First-principles data

At the HSE06 ΔSCF level, a Zr atom (bonded to 7 O at 2.12 to 2.36 Å; 1.9 Å from the defect's centre; 2.6 Å into the amorphous ZrO2 from the interface) at an O vacancy (charge 0; 4.2 Å into the amorphous ZrO2 from the interface) in a stack of ZrO2 on Al2O3 (both amorphous) (remark: atoms' shifts narrowly missed their lab check; one small model of the interface; includes a wider rearrangement of the stack) shows a core-level Zr 3d binding-energy shift (relative to the same atom without the defect) of -1.69 eV.